First-principles data

Crystal	Symmetry	Case	Theory	Remark	Result	measured
PdSn4	Ccce	biaxial ε∥ = -1.5%, (100) plane	r²SCAN+rVV10	doubtful	electronic DOS in a window of about ±0.2 eV centered on the Fermi energy 0.328 states/eV per atom	-
wurtzite ZnSe	-	B4-type starting model	SevenNet-0+D3(BJ) (machine-learned potential)	-	c44 19.50 GPa; VRH Poisson's ratio 0.343; longitudinal acoustic velocity (polycrystalline average) 4.224 km/s; aggregate shear-wave velocity VS 2.065 km/s; ΘD (elastic) 243.6 K	ZnSe (F-43m): longitudinal speed of sound = 4.58 km/s, transverse speed of sound = 2.46 km/s, Debye temperature = 271.7 K (calorimetric, extrapolated to 0 K); ZnSe (sphalerite, F-43m): Poisson's ratio = 0.28 (CVD material)
LiCl	P63mc	strained +4.5% in shear between [0001] and [11-20]	GW (G0W0 from PBE)	-	calculated smallest direct gap 8.867 eV	unstrained LiCl (NaCl structure, Fm-3m): band gap = 9.5 eV (approximate value)
Mn3FeGe4	R3	pressure: 4 GPa	GGA-PBE	-	dilatation ΔV/V -2.494 %	-
ordered In0.8Ga0.2P	Imm2	under uniaxial strain of +1.5% in the [001] direction	GLLB-SC	-	calculated smallest direct gap 1.527 eV	unstrained In0.8Ga0.2P (alloy, F-43m): band gap = 1.54 eV (single crystal, 300 K, direct, absorption)
Ga3AlP4	P3m1	-2% uniaxial strain along [0001]	rSCAN	-	electron effective mass 0.19 m_e	-
Co2AgP2O8	P21/c	-	r²SCAN	-	total magnetic moment per atom 0.00 Bohr magnetons per atom	-
ordered WSi1.5Ge0.5	Amm2	biaxial ε∥ = +0.8%, (001) plane	DFT-LDA	-	calculated E_gap 0.00 eV	-